Calculated properties

At the DFT (r2SCAN) level, an O atom (bonded to 2 In and 2 Zn at 2.03 to 2.21 Å) in amorphous In-Zn oxide (In:Zn = 1:1) (defect-free, quenched sample 1) (remark: such values missed their lab check; a learned potential made the glass) shows a ¹⁷O QCC (C_Q) of 2.28 MHz and a quadrupolar asymmetry parameter η$_Q$ of 0.69.

At the LAK on r²SCAN geometries level, an O atom (bonded to 1 In and 2 Ga; 3.75 Å from the defect) at interstitial H (charge -1; as H on metal; nearest metals In at 1.9 Å, In at 2.0 Å, In at 3.6 Å, In at 3.7 Å and In at 3.7 Å) in reduced-density amorphous InGaZnO$_4$ (ρ = 5.53 g cm⁻³) (remark: such values missed their lab check; a learned potential made the glass; usually not the lowest form at this charge) shows a ¹⁷O QCC (C_Q) of 4.96 MHz.

According to HSE06 on r²SCAN geometries, an O atom (bonded to 4 In at 2.10 to 2.40 Å) in amorphous In-Ga-Zn oxide (In:Ga:Zn = 3:1:2) (defect-free, quenched sample 7) (remark: such values missed their lab check; a learned potential made the glass) has a ¹⁷O QCC (C_Q) of -1.77 MHz.

At the DFT (r2SCAN) level, an O atom (bonded to 2 In and 2 Zn at 2.03 to 2.25 Å) in a-InGaZnO (In:Ga:Zn = 2:1:1) (pristine structure from quench run 4) (remark: such values missed their lab check; a learned potential made the glass) shows a ¹⁷O QCC (C_Q) of 3.04 MHz and a quadrupolar asymmetry parameter η$_Q$ of 0.82.

At the DFT (r2SCAN) level, an O atom (bonded to 1 In and 3 Zn; 2.91 Å from the defect) at an O vacancy (charge 0; the missing O was bonded to 1 In, 1 Ga and 1 Zn; nearest metals Ga at 1.4 Å, Zn at 1.5 Å, In at 2.8 Å, Ga at 3.3 Å and Zn at 3.5 Å) in a-InGaZnO (In:Ga:Zn = 1:1:4) (remark: such values missed their lab check; a learned potential made the glass) shows a ¹⁷O QCC (C_Q) of -3.29 MHz and a quadrupolar asymmetry parameter η$_Q$ of 0.31.

At the DFT (r2SCAN) level, an O atom (bonded to 4 Ga; to 3 Ga without the defect; 2.13 Å from the defect) at an O vacancy (charge +2; the missing O was bonded to 3 Ga; nearest metals Ga at 1.8 Å, Ga at 2.2 Å, Ga at 2.4 Å, Ga at 2.4 Å and Ga at 3.2 Å) in glassy Ga$_2$O$_3$ (remark: such values missed their lab check; a learned potential made the glass; includes a lasting rearrangement of the glass) shows a ¹⁷O QCC (C_Q) of -3.61 MHz and a quadrupolar asymmetry parameter η$_Q$ of 0.58.

At the LAK on r²SCAN geometries level, an O atom (bonded to 3 In and 1 Ga at 2.06 to 2.22 Å) in indium gallium oxide (amorphous, 3 In per 1 Ga) (pristine structure from quench run 2) (remark: such values missed their lab check; a learned potential made the glass) shows a ¹⁷O QCC (C_Q) of -2.57 MHz.

At the LAK on r²SCAN geometries level, an O atom (bonded to 1 In, 1 Ga and 1 Zn; to 2 In, 1 Ga and 1 Zn without the defect; 3.17 Å from the defect) at interstitial H (charge -1; as a hydroxyl; nearest metals Ga at 2.4 Å, Ga at 2.6 Å, Zn at 2.6 Å, In at 2.7 Å and In at 2.8 Å) in a-InGaZnO (In:Ga:Zn = 5:1:3) (remark: such values missed their lab check; a learned potential made the glass; it may ionize in a larger cell; metals trap two of the electrons, and in HSE06 such forms are almost never as stable as charge +1; includes a lasting rearrangement of the glass) shows a ¹⁷O QCC (C_Q) of 5.08 MHz.

At the HSE06 on r²SCAN geometries level, an O atom (bonded to 1 In, 1 Ga and 1 Zn at 1.82 to 2.20 Å) in a-InGaZnO (In:Ga:Zn = 1:2:1) (pristine structure from quench run 2) (remark: such values missed their lab check; a learned potential made the glass) shows a ¹⁷O QCC (C_Q) of 5.41 MHz.

According to LAK on r²SCAN geometries, an O atom (bonded to 1 In, 1 Ga and 1 Zn; 2.56 Å from the defect) at interstitial H (charge -1; as H on metal; nearest metals Zn at 1.7 Å, In at 2.1 Å, Zn at 2.3 Å, Ga at 2.6 Å and In at 3.2 Å) in a-InGaZnO (In:Ga:Zn = 1:1:2) (remark: such values missed their lab check; a learned potential made the glass; usually not the lowest form at this charge) has a ¹⁷O QCC (C_Q) of 4.43 MHz.

According to LAK on r²SCAN geometries, an O atom (bonded to 3 Ga; 3.43 Å from the defect) at interstitial H (charge -1; as H on metal; nearest metals Ga at 1.6 Å, Ga at 2.4 Å, Ga at 2.9 Å, Ga at 3.0 Å and Zn at 3.1 Å) in gallium zinc oxide (amorphous, 5 Ga per 1 Zn) (remark: such values missed their lab check; a learned potential made the glass; usually not the lowest form at this charge) has a ¹⁷O QCC (C_Q) of 5.36 MHz.

At the LAK on r²SCAN geometries level, an O atom (bonded to 4 Zn; 3.74 Å from the defect) at an O vacancy holding two H (charge +2; as one H on metal and a hydroxyl; the missing O was bonded to 4 Zn; nearest metals Zn at 2.1 Å, Zn at 2.2 Å, Zn at 2.3 Å, Zn at 2.8 Å and Zn at 3.7 Å) in gallium zinc oxide (amorphous, 1 Ga per 5 Zn) (remark: such values missed their lab check; a learned potential made the glass) shows a ¹⁷O QCC (C_Q) of -3.05 MHz.

According to LAK on r²SCAN geometries, an O atom (bonded to 4 In; 3.99 Å from the defect) at interstitial H (charge -1; as a hydroxyl; nearest metals In at 2.5 Å, Ga at 2.5 Å, In at 2.6 Å, In at 2.6 Å and In at 2.9 Å) in indium gallium oxide (amorphous, 2 In per 1 Ga) (remark: such values missed their lab check; a learned potential made the glass; it may ionize in a larger cell; metals trap two of the electrons, and in HSE06 such forms are almost never as stable as charge +1; includes a lasting rearrangement of the glass) has a ¹⁷O QCC (C_Q) of 1.40 MHz.

At the DFT (r2SCAN) level, an O atom (bonded to 4 In; 3.07 Å from the defect) at interstitial H (charge -1; as H on metal; nearest metals In at 1.9 Å, In at 2.2 Å, In at 2.5 Å, In at 3.4 Å and In at 3.6 Å) in a-InGaZnO (In:Ga:Zn = 10:1:1) (remark: such values missed their lab check; a learned potential made the glass; usually not the lowest form at this charge; includes a lasting rearrangement of the glass; the sign means little, as η is near 1) shows a ¹⁷O QCC (C_Q) of -2.09 MHz and a quadrupolar asymmetry parameter η$_Q$ of 0.95.

At the DFT (r2SCAN) level, an O atom (bonded to 2 In and 2 Zn at 1.96 to 2.52 Å) in indium zinc oxide (amorphous, 2 In per 1 Zn) (pristine structure from quench run 2) (remark: such values missed their lab check; a learned potential made the glass) shows a ¹⁷O QCC (C_Q) of 2.71 MHz and a quadrupolar asymmetry parameter η$_Q$ of 0.43.

At the DFT (r2SCAN) level, an O atom (bonded to 1 In and 3 Zn at 1.97 to 2.07 Å) in indium zinc oxide (amorphous, 1 In per 3 Zn) (pristine structure from quench run 2) (remark: such values missed their lab check; a learned potential made the glass) shows a ¹⁷O QCC (C_Q) of -2.66 MHz and a quadrupolar asymmetry parameter η$_Q$ of 0.37.

According to DFT (r2SCAN), an O atom (bonded to 2 In and 1 Zn; to 2 In and 2 Zn without the defect; 2.16 Å from the defect) at an O vacancy (charge +2; the missing O was bonded to 1 In, 1 Ga and 1 Zn; nearest metals Zn at 2.4 Å, Ga at 2.7 Å, In at 2.8 Å, Zn at 3.2 Å and Zn at 3.3 Å) in a-InGaZnO (In:Ga:Zn = 5:1:6) (remark: such values missed their lab check; a learned potential made the glass) has a ¹⁷O QCC (C_Q) of 4.45 MHz and a quadrupolar asymmetry parameter η$_Q$ of 0.65.

According to LAK on r²SCAN geometries, an O atom (bonded to 1 In and 2 Ga; 3.27 Å from the defect) at an O vacancy holding one H (charge -1; as H on metal; the missing O was bonded to 3 Ga; nearest metals Ga at 1.6 Å, In at 1.8 Å, Ga at 2.1 Å, Ga at 3.1 Å and Ga at 3.4 Å) in indium gallium oxide (amorphous, 1 In per 5 Ga) (remark: such values missed their lab check; a learned potential made the glass; metals trap two of the electrons, and in HSE06 such forms are almost never as stable as charge +1) has a ¹⁷O QCC (C_Q) of 4.49 MHz.

At the LAK on r²SCAN geometries level, an O atom (bonded to 1 In and 3 Zn; 2.78 Å from the defect) at interstitial H (charge -1; as a hydroxyl; nearest metals In at 2.6 Å, In at 2.6 Å, Zn at 2.7 Å, Zn at 2.8 Å and Zn at 3.0 Å) in amorphous In-Ga-Zn oxide (In:Ga:Zn = 2:1:2) (remark: such values missed their lab check; a learned potential made the glass; it may ionize in a larger cell; metals trap two of the electrons, and in HSE06 such forms are almost never as stable as charge +1; includes a lasting rearrangement of the glass) shows a ¹⁷O QCC (C_Q) of 1.56 MHz.

At the DFT (r2SCAN) level, an O atom (bonded to 2 In and 1 Ga; 3.21 Å from the defect) at an O vacancy (charge 0; the missing O was bonded to 2 In, 1 Ga and 1 Zn; nearest metals In at 1.4 Å, Ga at 1.7 Å, Zn at 2.5 Å, In at 2.5 Å and In at 3.7 Å) in a-InGaZnO (In:Ga:Zn = 3:1:1) (remark: such values missed their lab check; a learned potential made the glass) shows a ¹⁷O QCC (C_Q) of 4.44 MHz and a quadrupolar asymmetry parameter η$_Q$ of 0.87.

According to HSE06 on r²SCAN geometries, an O atom (bonded to 1 In and 3 Zn at 1.93 to 2.11 Å) in amorphous In-Ga-Zn oxide (In:Ga:Zn = 1:3:6) (defect-free, quenched sample 1) (remark: such values missed their lab check; a learned potential made the glass) has a ¹⁷O QCC (C_Q) of 2.33 MHz.

At the DFT (r2SCAN) level, an O atom (bonded to 1 In, 1 Ga and 1 Zn at 1.86 to 2.09 Å) in a-InGaZnO (In:Ga:Zn = 2:2:1) (pristine structure from quench run 2) (remark: such values missed their lab check; a learned potential made the glass; the sign means little, as η is near 1) shows a ¹⁷O QCC (C_Q) of -3.49 MHz and a quadrupolar asymmetry parameter η$_Q$ of 0.94.